{"compound": "Péligot's salt (CrKO3Cl)", "system": "electron carriers", "method": "HSE06 + spin-orbit coupling", "remark": "The electrons are so heavy that they may hop rather than move in bands, which the calculation assumes", "peak thermoelectric power factor per relaxation time at 300 K [×10¹⁰ W/(m K² s)]": 4.3, "peak thermoelectric power factor per relaxation time at 600 K [×10¹⁰ W/(m K² s)]": 4.9, "peak thermoelectric power factor per relaxation time at 900 K [×10¹⁰ W/(m K² s)]": 4.5}
{"compound": "AgAlS2", "space_group": "R-3m", "system": "electrons", "method": "r2SCAN + spin-orbit coupling", "peak thermoelectric power factor per relaxation time at 300 K [×10¹⁰ W/(m K² s)]": 14, "peak thermoelectric power factor per relaxation time at 600 K [×10¹⁰ W/(m K² s)]": 39, "peak thermoelectric power factor per relaxation time at 900 K [×10¹⁰ W/(m K² s)]": 70}
{"compound": "MoNb2O8", "space_group": "P1", "system": "p-type conduction", "method": "HSE06 + spin-orbit coupling", "peak thermoelectric power factor per relaxation time at 300 K [×10¹⁰ W/(m K² s)]": 12, "peak thermoelectric power factor per relaxation time at 600 K [×10¹⁰ W/(m K² s)]": 28, "peak thermoelectric power factor per relaxation time at 900 K [×10¹⁰ W/(m K² s)]": 41}
{"compound": "BaSb2O6", "space_group": "P-31m", "system": "electron carriers", "method": "HSE06 + spin-orbit coupling", "peak thermoelectric power factor per relaxation time at 300 K [×10¹⁰ W/(m K² s)]": 2.8, "peak thermoelectric power factor per relaxation time at 600 K [×10¹⁰ W/(m K² s)]": 7.6, "peak thermoelectric power factor per relaxation time at 900 K [×10¹⁰ W/(m K² s)]": 14}
{"compound": "Ga2SbS4", "space_group": "P4/nnc", "system": "electron carriers", "method": "HSE06 + spin-orbit coupling", "peak thermoelectric power factor per relaxation time at 300 K [×10¹⁰ W/(m K² s)]": 7.2, "peak thermoelectric power factor per relaxation time at 600 K [×10¹⁰ W/(m K² s)]": 8.9, "peak thermoelectric power factor per relaxation time at 900 K [×10¹⁰ W/(m K² s)]": 8.6}
{"compound": "Ba2SrS3", "space_group": "P-3m1", "system": "holes", "method": "r2SCAN + spin-orbit coupling", "peak thermoelectric power factor per relaxation time at 300 K [×10¹⁰ W/(m K² s)]": 19, "peak thermoelectric power factor per relaxation time at 600 K [×10¹⁰ W/(m K² s)]": 50, "peak thermoelectric power factor per relaxation time at 900 K [×10¹⁰ W/(m K² s)]": 66}
{"compound": "InAuO2", "space_group": "R-3m", "system": "electron carriers", "method": "HSE06 + spin-orbit coupling", "peak thermoelectric power factor per relaxation time at 300 K [×10¹⁰ W/(m K² s)]": 2.8, "peak thermoelectric power factor per relaxation time at 600 K [×10¹⁰ W/(m K² s)]": 7.7, "peak thermoelectric power factor per relaxation time at 900 K [×10¹⁰ W/(m K² s)]": 14}
{"compound": "AuPrGe", "space_group": "P63mc", "system": "electron carriers", "method": "r2SCAN + spin-orbit coupling", "remark": "The undoped crystal's own electrons and holes change the coefficient by 10 μV/K or more up to 10²¹ per cm³ at 300 K, up to 10²¹ at 600 K and up to 10²¹ at 900 K, and the second set's often at heavier doping and lower temperature too. Those values hang on the overlap, and on giving electrons and holes the same relaxation time. r2SCAN can close a real gap. In the DFT code and without spin-orbit coupling, HSE06 gives these bands no gap", "peak thermoelectric power factor per relaxation time at 300 K [×10¹⁰ W/(m K² s)]": 1.0, "peak thermoelectric power factor per relaxation time at 600 K [×10¹⁰ W/(m K² s)]": 3.8, "peak thermoelectric power factor per relaxation time at 900 K [×10¹⁰ W/(m K² s)]": 6.4}